binary-encounter-Bethe (BEB) theory on G0W0 levels//ωB97X-D3(BJ) gives gaseous InMe(acac) (name: (acetylacetonato)(methyl)indium) (remark: not checked against measurements) a kiz (Maxwellian, Te = 2 eV) of 9.7e-16 m³/s, a kiz (Maxwellian, Te = 3 eV) of 6e-15 m³/s, a kiz (Maxwellian, Te = 5 eV) of 3.4e-14 m³/s and a kiz (Maxwellian, Te = 10 eV) of 1.6e-13 m³/s.

HSE06 ΔSCF on r²SCAN+rVV10 geometries gives a C atom (in C2H5Zn; bonded to 3 H and C) of the adsorbed product of the step O-H* + ZnEt2 → O-ZnEt* + C2H6 on hydroxyl-terminated monoclinic ZrO2 (-111) (terminal OH: 2.3 nm⁻², bridging OH: 2.3 nm⁻², H2O: 2.3 nm⁻²) (surface coverage 0.75 nm⁻²) (remark: not checked against measurements; the product may have lower forms) a C 1s core-level shift (CLS) relative to C bonded to 3 H and C in gas-phase ZnEt2 of -0.92 eV.

DD-RSH-CAM predicts that Cl on O's site in B-Nb2O5 [C2/c] (on the 8f site with 2 Nb neighbours at a mean 1.94 Å) (remark: a lower state may be missing; this method missed its lab check) has a transition level ε(0/+1) measured down from the CBM of 0.79 eV and a transition level ε(-1/0) measured down from the CBM of 0.24 eV.

r²SCAN+rVV10 predicts that a slab model of the orthorhombic Pca21 HfO2 (111) surface (free-standing, 5 cation layers) (polar axis [001], 4 added O (peroxo) per side per 45 Å² cell) (remark: not checked against measurements; unsure, as the film's gap is nearly or fully closed in r2SCAN+rVV10; rough) has a triplet energy relative to the singlet of -0.7 eV.

harmonic transition-state theory on r²SCAN+rVV10//rev-vdW-DF2 gives the dissociation HCHO* → CH2* + O* on the Mo(110) surface precovered with 1.1 toluene molecules per nm² (1.75 nm² surface supercell) (remark: the same calculation in rev-vdW-DF2 missed its lab check on clean surfaces' barriers; any barrier to entering the layer is left out) a log₁₀ of the reaction probability per gas-surface collision at 300 °C, without blocking by the layer of 0.0.

DD-PBE0 on HSE06 geometries predicts that substitutional antimony complexed with substitutional platinum in diamond cubic Si [Fd-3m, no. 227] (charge 0, spin 1/2, about Cs symmetry, nucleus: Si with 3 Si at 2.33 to 2.35 Å and 1 Sb at 2.53 Å, 4.07 Å from the atom with the most spin) (remark: the isotropic part lacks core polarization) has an isotropic HFCC of ²⁹Si of -14.0 MHz and an axial spin-dipolar term b of the ²⁹Si A-tensor (A∥ = a_iso + 2b) of -4.02 MHz.

LAK on r²SCAN geometries predicts that 4H-SiC (space group P6₃mc) with 1.56% of the Si atoms replaced by V (7.6×10²⁰ cm⁻³) (ordered neutral k-site dopants, 4 C neighbors, undoped-host lattice (r2SCAN), site sym. m, w/o SOC) (remark: not checked against measurements; another form is close in energy, and other methods may prefer it) has a magnetic moment per dopant atom of 1 μB, a spin magnetic moment at the V site of 0.99 μB and a magnetization on the sites adjacent to V of -0.09 μB.

hybrid DFT (HSE06) gives the gallium vacancy complexed with calcium substituting for gallium in beta-Ga2O3 (Ga sites: CN = 4 to O, d_avg = 1.84 Å, and CN = 6 to O, d_avg = 2.00 Å, M = 0 μB (q = -2), 1 μB (q = -3), metastable at q = -2) (remark: one charge is never the lowest (negative U); may be a broken-symmetry spin state; the pair isn't bound at some charges; an unsure charge correction; such energies were too low in their lab check) an Eem for electron capture at q = -2 (vertical, if radiative) of 1.19 eV and a vertical photoionisation energy for electron release from charge state -3 of 3.61 eV.

rev-vdW-DF2 gives an ordered monolayer of the amine C18H39N (R-NH2 → RNH2*, R = octadecyl) on unmodified gold (111) (packing density 5.49 molecules/nm², 2 per supercell) (remark: this kind of calculation missed its lab check; such changes were mostly too negative; without the herringbone reconstruction; not every molecule is bonded to the surface) a change in work function after coating (Δφ) of -2.17 eV.

HSE06 on r²SCAN geometries predicts that an H atom (neighbours Zn at 1.78 Å (which has 3 O), In at 1.86 Å (4 O); nearest O at 2.70 and 2.70 Å) at an O vacancy holding one H (charge 0; as H on metal; the missing O was bonded to 1 In, 1 Ga and 1 Zn; nearest metals Ga at 2.1 Å, Zn at 2.2 Å, In at 2.2 Å, Zn at 3.3 Å and Zn at 3.5 Å) in non-crystalline In–Ga–Zn oxide with [In]:[Ga]:[Zn] = 1:3:6 (remark: a learned potential made the glass; it may ionize in a larger cell; this form is never the stable one in HSE06) has a s-orbital spin population in the atom's PAW sphere of 0.006 electrons.

LAK on r²SCAN geometries gives an O atom (bonded to 4 In; 2.77 Å from the defect) at an O vacancy holding one H (charge +1; as H on metal; the missing O was bonded to 3 In and 1 Zn; nearest metals In at 2.2 Å, In at 2.3 Å, Zn at 2.5 Å, In at 2.6 Å and Ga at 3.3 Å) in non-crystalline In–Ga–Zn oxide with [In]:[Ga]:[Zn] = 4:1:1 (remark: such values missed their lab check; a learned potential made the glass) a C_Q(¹⁷O) of 2.47 MHz.

DFT (r2SCAN) gives As on Ga's site with added H near the interface of Al2O3 on cation-terminated In0.5Ga0.5As(001) (distance into In0.5Ga0.5As from interface 1: 0.6 Å (upper cation-terminated (001) face of In0.5Ga0.5As, Al2O3 overlayer)) (remark: one site in one model; the passivant doesn't stay bonded at the defect; includes a wider rearrangement of the stack; not checked against measurements) a H binding energy (positive if bound) relative to interstitial H 7.3 Å into In0.5Ga0.5As, Fermi level at the In0.5Ga0.5As VBM of 0.99 eV, an E_bind(H) w.r.t. H_i 7.3 Å into In0.5Ga0.5As, positive if bound, EF = E_midgap of In0.5Ga0.5As of 1.19 eV and a ΔEb (positive if bound) with respect to H_i 7.3 Å deep in the In0.5Ga0.5As, EF = E_CBM(In0.5Ga0.5As) of 1.19 eV.